compound & system & theory & remark & surface-normal component of the infrared intensity per cell [km/mol] \\
\hline
H–Si(111) (one Si–H bond per surface Si) & band of the Si-H stretch of SiH bonded to three Si (5 modes per cell) at the reacting site before the step Si-H* + SiMe3(NMe2) → Si-SiMe3* + HNMe2, cell covering 1.2 square nanometres & DFT (PBEsol) & not checked against measurements & 58 \\